Simulation summary

TaInO4 (space group Cmmm) was studied in HISS, where its computed energy gap equals 5.0 eV.
FeRuTiSc (space group F-43m) was studied in DFT (PBEsol), where its second-order elastic constant C12 equals 105.5 GPa, its second-order elastic constant C44 equals 58.62 GPa, its maximum local spin moment equals 0.200 μB, its VRH Poisson's ratio equals 0.315, its longitudinal sound velocity vl (polycrystalline) equals 6.143 km/s and its polycrystalline shear wave velocity equals 3.194 km/s.
Within SG4, Zr3C (space group R-3c) is found to have an average volume per atom of 18 Å³/atom.
ZrVW2 (space group P4/mmm) was studied in DFT (PBEsol), where its computed energy gap equals 0.0 eV.
Within HSE06 hybrid DFT, Ga2InPdLa (space group I-4m2) is found to have a computed energy gap of 0.0 eV.
Hg4CdSe5 (space group I-4m2) was studied in PET-OMAD-S+D3(BJ) (machine-learned potential), where its ΔEf equals -0.2 eV atom⁻¹.
Within SCAN, AlYN2 (space group P3m1) is found to have an average volume per atom of 14 Å³/atom.
Within DFT (PBEsol), In3P2As (space group P-3m1) (+0.5% [0001] uniaxial strain) is found to have a density of states within about 0.2 eV of the Fermi energy of 0.472 states/eV per atom, a direction-averaged Drude plasma frequency of 6.238 eV, a bare in-plane plasma frequency ωp,ab of 6.246 eV, an ωp ∥ c of 6.221 eV, an orientation-averaged ρλ product of 10.75 10⁻¹⁶ Ω m² and an in-plane ρλ product of 10.89 10⁻¹⁶ Ω m².
Within DFT-LDA, Cr4IrRh3 (space group I4/mmm) is found to have a density of states within about 0.4 eV of the Fermi energy of 1.072 states/eV per atom.
SrLi2Se2 (space group P-3m1) was studied in PET-OMat-S (machine-learned potential), where its second-order elastic constant C44 equals 27.48 GPa, its VRH Poisson's ratio equals 0.214, its longitudinal sound velocity vl (polycrystalline) equals 4.405 km/s, its polycrystalline shear wave velocity equals 2.656 km/s and its θD^el equals 305.5 K.
In3Ga3As4Bi2 (space group P3m1) was studied in vdW-DF-cx, where its ΔEf equals -0.1 eV atom⁻¹.
ZnHg2Mg3S6 (space group P3m1) was studied in DFT (PBEsol), where its lowest Γ-point phonon frequency excluding acoustic modes (imaginary reported as negative) equals 21.41 1/cm.
Within DD-r2SCANH, Mg5ZnO6 (space group P-4m2) (at 6 GPa) is found to have a computed smallest valence-to-conduction band gap at the same k-point of 6.083 eV.
Within r2SCAN meta-GGA, ZnNi2La2 (space group Immm) is found to have an average volume per atom of 20 Å³/atom.
Cd4BeTe5 (space group I-4) was studied in r2SCAN meta-GGA, where its computed energy gap equals 1.6 eV.
BiCdCaK2Sb (space group I2_12_12_1) was studied in HSE06 hybrid DFT, where its average volume per atom equals 36 Å³/atom.
Within r2SCAN meta-GGA, Zn4MgSSe4 (space group I-4m2) is found to have a conduction-band effective mass of 0.16 m_e.
Within PBEsol+D3(BJ), SrCaO2 (space group P4/mmm) (3 + 3 superlattice) (remark: doubtful: it includes the strain energy of another functional's geometry) is found to have a ΔEf of -3.0 eV atom⁻¹.
CsK2Br3 (space group I4/mmm) was studied in DFT (PBEsol) (remark: without LO-TO splitting), where its highest optical phonon frequency at Γ equals 115 1/cm.
Within rigid-ion Morse (force field), Sr2SiO4 (space group I4/mmm) is found to have an average volume per atom of 12 Å³/atom.
Within DFT (PBEsol), Ni5AuSn6 (space group R-3) (-0.75% biaxial strain in the (0001) plane) is found to have a lowest Γ-point phonon frequency excluding acoustic modes (imaginary reported as negative) of 68.47 1/cm.
Within vdW-DF-C09, SnZnLi2S4 (space group I-42m) is found to have a ΔEf of -1.0 eV atom⁻¹.
CuBa4 (space group Pm-3m) (in the Ba4Pt lattice) was studied in DFT-LDA, where its density of states within about 0.2 eV of the Fermi energy equals 1.164 states/eV per atom.
Within r2SCAN+D3(BJ), AlSBr (space group Pmn2_1) (in the GaSBr lattice) is found to have a lowest Γ-point phonon frequency excluding acoustic modes (imaginary reported as negative) of 49.28 1/cm.
Within r2SCAN meta-GGA, Li2RbAsBr6 (space group R-3) is found to have a hole effective mass mh* harmonically averaged over directions of 2.535 m_e.
Within DFT (PBEsol), Al2Ag2La (space group I4/mmm) (-0.75% equibiaxial strain in (110)) is found to have a lowest Γ-point phonon frequency excluding acoustic modes (imaginary reported as negative) of 53.76 1/cm.
Within r2SCAN meta-GGA, ZrHfGeP (space group R3m) is found to have a density of 7.972 g/cm^3, an avg. NN distance rNN of 2.642 Å, an a-axis lattice constant of 3.737 Å, a c lattice constant of 19.28 Å and a mean distance between the germanium site and the 6 closest atoms of 2.769 Å.
YLiSeTe (space group P3m1) was studied in DFT (PBEsol), where its hole effective mass mh* harmonically averaged over directions equals 0.343 m_e, its Hill-averaged shear modulus GH equals 11.01 GPa, its aggregate Young's modulus Y (VRH) equals 30.02 GPa, its second-order elastic constant C11 equals 72.10 GPa and its second-order elastic constant C12 equals 25.01 GPa.
Within MS2, ZrHfN (space group P3m1) is found to have a density of states within about 0.2 eV of the Fermi energy of 0.876 states/eV per atom and a mean Fermi speed of 2.806 10⁵ m/s.
TiMo3C2Ge2 (space group P3m1) (in the Nb3TiC2Ge2 lattice) was studied in r2SCAN meta-GGA, where its intrinsic resistivity at 300 K equals 48 micro-ohm cm.
Mo3Nb2Ta (space group Cmmm) was studied in DFT-LDA, where its density of states within about 0.2 eV of the Fermi energy equals 0.598 states/eV per atom.
Hf2ZrS3Te3 (space group P3m1) was studied in rVV10, where its second-order elastic constant C33 equals 42.87 GPa, its second-order elastic constant C44 equals 10.31 GPa and its VRH Poisson's ratio equals 0.245.